Simulation summary

Q: What does EAM (force field) give for Mo2 Ta1 (P4/mmm)?
A: The Hill-averaged shear modulus GH is 99.69 GPa, the isotropic Young's modulus in the Voigt–Reuss–Hill (VRH) scheme is 262.0 GPa, the single-crystal elastic constant C11 is 356.6 GPa, the single-crystal elastic constant C12 is 171.9 GPa, the single-crystal elastic constant C13 is 172.2 GPa and the single-crystal elastic constant C33 is 364.9 GPa.

Task: estimate the PET-OMat-S (machine-learned potential) result for Ba1 Ge2 Sn2 (I4/mmm).
Answer: Hill-averaged shear modulus GH 6.27 GPa, isotropic Young's modulus in the Voigt–Reuss–Hill (VRH) scheme 17.99 GPa, single-crystal elastic constant C11 50.99 GPa, single-crystal elastic constant C12 40.70 GPa, single-crystal elastic constant C13 43.04 GPa and single-crystal elastic constant C33 72.06 GPa

Q: What does PET-OMat-S (machine-learned potential) give for ordered In0.25Al0.75P0.5Sb0.5 (P3m1)?
A: The Hill-averaged shear modulus GH is 30.42 GPa, the isotropic Young's modulus in the Voigt–Reuss–Hill (VRH) scheme is 77.29 GPa, the single-crystal elastic constant C11 is 98.97 GPa, the single-crystal elastic constant C12 is 39.75 GPa, the single-crystal elastic constant C13 is 27.26 GPa and the single-crystal elastic constant C33 is 119.3 GPa.

Task: estimate the MACE-MPA-0 (machine-learned potential) result for As5 In6 N1 (P31m).
Answer: Hill-averaged shear modulus GH 23.68 GPa, isotropic Young's modulus in the Voigt–Reuss–Hill (VRH) scheme 62.59 GPa, Γ-point frequency of the computational cell's topmost phonon branch 424.3 cm^-1, formation energy referenced to the P63mc phases of InN and InAs 41.85 meV atom⁻¹, Poisson's ratio from the Hill-averaged bulk and shear moduli 0.322 and estimated Vickers hardness (empirical correlation) 3.576 GPa

Q: What does MACE-MPA-0 (machine-learned potential) give for ordered Sc0.4Al0.6N (Imm2)?
A: The Hill-averaged shear modulus GH is 65.85 GPa, the isotropic Young's modulus in the Voigt–Reuss–Hill (VRH) scheme is 174.3 GPa, the Poisson's ratio from the Hill-averaged bulk and shear moduli is 0.323, the aggregate compressional wave velocity VP is 8.754 km s⁻¹, the speed of sound (shear waves, polycrystal) is 4.475 km s⁻¹ and the Debye temperature ΘD from the average sound velocity is 649.0 K.

Task: estimate the Stillinger-Weber (force field) result for ordered Cd0.5Hg0.25Zn0.25Te (P-4m2).
Answer: Hill-averaged shear modulus GH 18.33 GPa, isotropic Young's modulus in the Voigt–Reuss–Hill (VRH) scheme 48.43 GPa, single-crystal elastic constant C11 74.54 GPa, single-crystal elastic constant C12 27.27 GPa, single-crystal elastic constant C13 34.66 GPa and single-crystal elastic constant C33 63.18 GPa

Q: What does SevenNet-0 (machine-learned potential) give for Ir1 Mn3 (Pm-3n) (remark: not the ground state)?
A: The Hill-averaged shear modulus GH is 51.91 GPa, the isotropic Young's modulus in the Voigt–Reuss–Hill (VRH) scheme is 122.6 GPa, the single-crystal elastic constant C11 is 187.1 GPa, the single-crystal elastic constant C12 is 2.55 GPa, the single-crystal elastic constant C44 is 34.61 GPa and the Poisson's ratio from the Hill-averaged bulk and shear moduli is 0.181.

Q: What does PET-OMat-S (machine-learned potential) give for Mo4 Ni3 (P6/mmm)?
A: The Hill-averaged shear modulus GH is 90.74 GPa, the isotropic Young's modulus in the Voigt–Reuss–Hill (VRH) scheme is 241.5 GPa, the single-crystal elastic constant C11 is 365.3 GPa, the single-crystal elastic constant C12 is 213.1 GPa, the single-crystal elastic constant C13 is 128.8 GPa and the single-crystal elastic constant C33 is 471.2 GPa.